- akimotoite (magnesium metasilicate) [R-3], Ta-on-Mg substitution, 1 in every 8 substituted: r²SCAN+rVV10 substitution energy E_sub 6.4 eV
- CaSn2SrZn2 [P3m1], Ba-on-Sr substitution, 1 in every 4 substituted: rev-vdW-DF2 (remark: doubtful: it includes the strain energy of another functional's geometry) substitution energy E_sub 0.1 eV
- L12 AuCu3 [Pm-3m], Ge substituting for Au, 1 in 8: GGA-PBEsol substitution energy E_sub 0.1 eV
- Cu8GaY3 [Cm], Sc-on-Y substitution (next to 12 Cu, 1 Ga and 3 Y), 1 in every 9 substituted: rev-vdW-DF2 (remark: doubtful: it includes the strain energy of another functional's geometry) substitution energy E_sub 0.0 eV
- ordered Hf0.375Zr0.625N [R-3m], Ti-on-Zr substitution (site 3 of 3), 1 in every 10 substituted: r²SCAN+SOC (remark: doubtful: it includes the strain energy of another functional's geometry) substitution energy E_sub 0.4 eV
- ThSi2-type yttrium disilicide [I41/amd], vanadium-on-Y substitution, 1 in every 10 substituted: HSE (remark: doubtful) substitution energy E_sub 2.5 eV
- Pb6Se5 [C2/m], Ga-on-Pb substitution (site 2 of 2), 1 in every 18 substituted: GGA-PBEsol substitution energy E_sub 0.4 eV
- Mg2C3 [C2/m], Cd substituting for Mg, 1 in 24: HSE substitution energy E_sub 2.2 eV